Computed values

compound  symmetry  case  functional  remark  substitution energy [eV]
cubic Al16Pt7Ti6  Fm-3m, cubic  Ni_Pt (site 1 of 2), 1 in every 7 substituted  MACE-MPA-0 (machine-learned potential)  -  1.02
rhombohedral Ge7S2Se4Te  R3m, rhombohedral  Sb_Te, 1 in every 4 substituted  DFT-PBEsol  doubtful: it relaxed to a cell whose proportions differ from the given one's by over 8%  0.60
hexagonal Mn2Ge  P6_3/mmc, hexagonal  Ga_Ge, 1 in every 12 substituted  MACE-MPA-0 (machine-learned potential)  -  0.13
La2SiO5  P21/c  Y substituting for La (8-fold site), 1 in 8  DFT-PBEsol  -  0.14